DFT results

monoclinic HfO₂ (space group P2₁/c), tin–hydrogen complex (Sn_Hf–Hᵢ), charge +1, C1 symmetry, local vibrational mode: the highest of 2, mainly a stretch of O-H
functional: r2SCAN
share of the mode's kinetic energy (on the defect's H): 0.94
share of the mode's kinetic energy (on an O 0.98 Å from the defect's H): 0.06

reaction AgCl(NH₃)(g) + e⁻ → AgCl(g) + NH₃⁺(g) + 2e⁻
functional: B2GP-PLYP-D3(BJ)//ωB97X-D3(BJ)
remark: not checked against measurements
thermochemical threshold energy at 0 K: 11.35 eV

amorphous InGaZnO₄ cooled from the melt at 270 K/ps, O atom (bonded to 1 Ga and 2 Zn at 1.81 to 1.99 Å), pristine structure from quench run 1
functional: LAK on r2SCAN geometries
remark: such values missed their lab check; a learned potential made the glass
quadrupole coupling C_Q of ¹⁷O: 4.67 MHz

amorphous AlF₃, reaction Al(NMe2)2* + F* + HNMe2(g) → Al(NMe2)3* + HF(g) at a top Al atom (originally bonded to 5 F), cell area 1.39 nm²
functional: ωB97M-V//r2SCAN+rVV10
remark: not checked against measurements; one site of one small amorphous model
reaction energy of the ligand's uptake: 1.48 eV

Si0.5Ge0.5(100)-(2×1), with one H on each dimer atom, after replacing 6.5 H per nm² by F, reaction H(surface) + 1/2 F2(g) → F(surface) + 1/2 H2(g), 1.23 nm² cell
functional: r2SCAN+rVV10
remark: this method missed its lab check on metals; a rebuilt layer, which a real surface needn't reach; one random arrangement of the alloy
mean reaction energy (from zero up to this coverage): -3.62 eV

isolated system of one neutral copper atom and one neutral rubidium atom, lowest state found, E(AB) − E(A) − E(B)
functional: scalar-relativistic LDA
remark: not checked against measurements
interaction energy (2 Å apart): -0.404 eV
interaction energy (2.2 Å apart): -1.351 eV
interaction energy (2.4 Å apart): -1.830 eV

solute hydrogen at the asymmetric Σ75 (3 4̄ 0)/(2 1̄1 10) interface between two body-centred cubic tungsten grains misoriented by 52.2°, lowest configuration found in the search, areal density 2.66 solute atoms/nm²
functional: r2SCAN
remark: not checked against measurements
segregation energy from its most stable site in bulk W (negative if bound) (mean per solute atom): -1.13 eV

α-quartz SiO2(0001) with 9.7 geminal silanols per nm², etch step (*O)2SiF2 + CF2(g) → (*O)SiF2-CF2-*O (CF2 inserting into the Si-O back bond), 1.44 nm² cell
functional: transition-state theory on HSE06-D3(BJ)//r2SCAN+rVV10 with a ωB97M-V cluster correction
remark: r2SCAN+rVV10 missed its lab check on barriers; a higher saddle may lie on the way
log10 of the rate of crossing the barrier in s⁻¹ (from the gas at 1 Torr, per free site, 25 °C): -18.6
log10 of the rate of crossing the barrier in s⁻¹ (from the gas at 1 Torr, per free site, 250 °C): -10.5
log10 of the rate of crossing the barrier in s⁻¹ (from the gas at 1 Torr, per free site, 600 °C): -6.1
log10 of the rate constant of crossing the barrier in s⁻¹ (from the adsorbed state, 25 °C): -14.3
log10 of the rate constant of crossing the barrier in s⁻¹ (from the adsorbed state, 250 °C): -3.6
log10 of the rate constant of crossing the barrier in s⁻¹ (from the adsorbed state, 600 °C): 2.1

clean (110) surface of molybdenum, reaction [C4H9S]* + Mo(PhEt)2 → [C4H9S]Mo(PhEt)* + PhEt (Mo(PhEt)2 = bis(ethylbenzene)molybdenum) at a full inhibitor layer of butanethiol (bound by BuSH → C4H9S* + ½ H2; 5.9 per nm²), less one molecule per cell,, supercell area of 1.54 nm²
functional: rev-vdW-DF2//r2SCAN+rVV10
remark: not checked against measurements; from a constrained structure, not a true saddle; its electronic state is in doubt
activation barrier (from the adsorbed state): 5.71 eV

wurtzite GaN with 16.7% Be and 16.7% Sn on the cation sublattice, fully relaxed, single Ga₃₂Be₈Sn₈N₄₈ SQS
functional: r2SCAN+rVV10
mean Bader charge of Ga: 1.65 e
mean Bader charge of Be: 1.73 e
mean Bader charge of Sn: 2.03 e
mean Bader charge of N: -1.73 e

Si-doped anatase TiO₂ (1 Si replacing Ti per 8 f.u.), (101)-oriented film under 0% biaxial strain, space group P4̄2m
functional: HSE06 on r2SCAN+rVV10 geometries
remark: not checked against measurements
calculated band gap: 3.34 eV

a-SiCN:H (39 at.% H, Si₃₆N₂₂C₂₈H₅₄), reaction Si-N + H2 → Si-H + H-N of one molecule with one Si-N bond, at one 1.79 Å bond picked for a low transition state, with the attacked Si bonded to 1 N and 3 C, and the leaving N to 3 Si at angles of 106° and 115° to the bond, at the transition state
functional: r2SCAN+rVV10
remark: the glass is a bond-switching model; other bonds change too; the highest of 2 saddles
Bader charge of the attacked Si: 2.78 e
Bader charge of the leaving N: -2.04 e
Bader charge of the molecule's attacking H: -0.69 e
Bader charge of the transferred H: 0.47 e